r2SCAN predicts that Cu2PdGe [Fmmm] has an ε2^inter(0.5 eV) of 41, an ε2^inter(0.75 eV) of 40, an ε2^inter(1 eV) of 38, an ε2^inter(1.25 eV) of 31, an ε2^inter(1.5 eV) of 18 and an ε2^inter(2 eV) of 13.
r2SCAN gives Ti3Ag [P4/nmm] an ε2^inter(3 eV) of 13 and an ε2^inter(5 eV) of 5.6.
r2SCAN gives Sr2PtIn2 [C2/m] an ε2^inter(3 eV) of 7.2 and an ε2^inter(5 eV) of 3.6.
r2SCAN gives Mg5PdAg6 [Immm] an ε2^inter(3 eV) of 5.5 and an ε2^inter(5 eV) of 3.0.